First-principles data

## bulk 2H-WSe2, diffusion of interstitial Li, charge state +1
r2SCAN results
remark: this method missed its lab check
migration barrier (within the (0 0 1) plane): 0.52 eV

## Ce-Tl compound Ce3Tl5 (Cmcm, no. 63), (111) face, Tl termination above Tl and Ce
r2SCAN results
tensile surface stress averaged over directions: 0.8 N/m